First-principles data

- Rh(acac)(cod)–purge–N₂H₄–purge sequence for thermal ALD of Rh on Rh(111), doses: 10 Pa for 2 s then 100 Pa for 10 s, with 5 s purges, acac: acetylacetonate, cod: 1,5-cyclooctadiene: a mean-field microkinetic model on r²SCAN+rVV10//rev-vdW-DF2 (worse than guessing on published processes) (remark: this model missed its lab check; the model has no sink for the precursor's carbon, so any that stays limits growth; the slab's lower magnetic state isn't used; self-limited growth) net Rh growth per cycle (400 °C) 1.7 atoms/nm²